Calculated properties

crystal, symmetry, system, method, surface formation energy [J/m²]
NaTaO2, P21/m, (10-2) surface, DFT (r2SCAN), 1.17